DFT results

compound & case & functional & remark & N 1s XPS peak position on a binding-energy scale zeroed at the adsorbate-free surface's vacuum level and calibrated with one measured line [eV] \\
\hline
OH-terminated α-quartz SiO$_2$(0001) with 9.7 OH nm⁻² as geminal silanols & N atom (in C8H26N4Sn; bonded to H, 2 C and Sn; donating an H bond to O) of reacted Sn(NMe2)4 (turned into C8H26N4Sn (with H2 from the slab, on O)), coverage 0.70 per nm² & r²SCAN ΔSCF on r²SCAN+rVV10 geometries & its lab check passed, but had no case like this; other products may be lower & 405.46 \\